Calculated properties

- cubic CrIr3 in Pm-3m, Ta_Ir center, 1 in every 24 substituted: GGA-PBEsol energy of substitution -0.20 eV
- trigonal ScGe2BiSe5 in P3m1, Ag_Ge center (site 2 of 2), 1 in every 8 substituted: LAK (remark: doubtful: it includes the strain energy of another functional's geometry) energy of substitution -0.07 eV
- orthorhombic MgHfPt2Bi2 in Fdd2, Nb_Hf center, 1 in every 4 substituted: r2SCAN+SOC (remark: doubtful: it includes the strain energy of another functional's geometry) energy of substitution 1.82 eV
- trigonal ordered Cd0.5Hg0.5S in P3m1, Bi_S center (next to 4 Cd), 1 in every 16 substituted: r2SCAN+D3(BJ)-ATM energy of substitution 3.22 eV
- cubic Cu3AsSe4 in P-43m, Br_Se center, 1 in every 16 substituted: r2SCAN+D3(BJ)-ATM (remark: doubtful: it includes the strain energy of another functional's geometry) energy of substitution -0.46 eV
- CuGa3Al2O8 in Imm2, S substituting for O (next to 2 Al and 2 Ga), 1 in 16: r²SCAN energy of substitution 3.71 eV
- ZrNbW4 in F-43m, Sc substituting for Zr, 1 in 4: GGA-PBEsol energy of substitution 0.14 eV
- monoclinic ScInGe2O7 in C2, Ca_Sc center, 1 in every 4 substituted: SOGGA (remark: doubtful: it includes the strain energy of another functional's geometry) energy of substitution 3.65 eV